With SevenNet-l3i5 (machine-learned potential), we obtain for Cs3HoBr6 [Fm-3m] a lowest optical phonon frequency at Γ (imaginary shown as negative) of -26.11 cm-1.

With DFT (PBE), we obtain for LaLuAl2O6 [I-42m] (at 6 GPa) a lowest optical phonon frequency at Γ (imaginary shown as negative) of -146.7 cm-1.

Calculations on Ga6Se7 [P21/m] with PET-OMAD-S (machine-learned potential) (remark: doubtful: it relaxed to a cell whose proportions differ from the given one's by over 8%) yield a lowest optical phonon frequency at Γ (imaginary shown as negative) of 20.29 cm-1.

Calculations on GaS [R-3m] (-1.2% biaxial strain in the (0001) plane) with r2SCAN+rVV10 yield a lowest optical phonon frequency at Γ (imaginary shown as negative) of 75.57 cm-1.